{"formula": "free-standing (110) slab of nonpolar orthorhombic (Pbcn) ZrO2 with 4 cation layers", "case": "Miller indices referred to a 5.0 × 5.6 × 5.2 Å cell, 2 H2O adsorbed per 39 Å² surface cell on each side", "xc": "r²SCAN+rVV10", "remark": "not checked against measurements; the Pbcn crystal isn't quite a minimum; it may have no barrier to the lower form; only metastable", "mean cation–OH bond distance for 2-fold coordinated OH at the surface [Å]": 2.18, "average q_Bader of surface OH bound to 2 cations [e]": -0.70, "mean cation–OH bond distance for 3-fold coordinated OH at the surface [Å]": 2.32, "average q_Bader of surface OH bound to 3 cations [e]": -0.71}
{"formula": "polar o-phase (Pca21) HfO2 (001) film with 6 layers of metal ions and vacuum on both sides", "case": "polar axis: c, biaxial strain: +1.5%, adsorbates per 27 Å² cell: 1 OH⁻ (positive face) + 1 H⁺ (negative face)", "xc": "r²SCAN+rVV10", "remark": "not checked against measurements", "average M–OH distance for OH bridging 2 metal centers on the P− side [Å]": 2.18, "mean net charge from Bader analysis of OH with 2 cation neighbours on the polarisation's negative face [e]": -0.67}
{"formula": "polar o-phase (Pca21) Hf0.5Zr0.5O2 (111) film with 3 layers of metal ions and vacuum on both sides", "case": "polar axis along c, alternating Hf and Zr planes, 4 H2O adsorbed on each surface and 1 H⁺ transferred from the positive to the negative surface per 45 Å² cell", "xc": "r²SCAN+rVV10", "remark": "not checked against measurements", "average M–(μ_2-OH) bond length at the P+ surface [Å]": 2.20, "⟨q_Bader⟩ for OH coordinated by 2 cations on the positive polar face [e]": -0.70, "mean bond distance to the cation for 1-coordinate H2O on the positively polarised face [Å]": 2.30, "average Bader charge qB of H2O attached to 1 cation on the positively polarised face [e]": -0.01}